r2SCAN with spin–orbit coupling gives CdIn$_{2}$GeN$_{4}$ (I$\bar{4}$2m) a r2SCAN band gap with spin-orbit coupling of 0.45 eV.

r2SCAN meta-GGA predicts that Y$_{5}$RhAg$_{4}$ (P4/mmm) has a colour parameter L* of 70, a CIE a* of 6, a CIE 1976 b* coordinate of 6 and a C* of 9.

r2SCAN meta-GGA gives LaYGaSn (Amm2) a plasma frequency of 2.25 eV, a root mean square (RMS) electron velocity on the Fermi surface of 3.69 ×10⁵ m/s, an interconnect figure of merit ρλ of 38.2 ×10⁻¹⁶ Ω m², a minimum plasma energy ħω_p of 0.91 eV, a highest plasma frequency ω$_{p}$ in any direction of 3.58 eV and a resistivity scaling figure of merit ρλ for the best axis of 15.6 ×10⁻¹⁶ Ω m².

r2SCAN+U gives Na$_{2}$NiGaF$_{7}$ (Imma) an elastic stiffness constant C$_{44}$ of 47.1 GPa, an elastic stiffness constant C$_{55}$ of 30.7 GPa and an elastic stiffness constant C$_{66}$ of 40.7 GPa.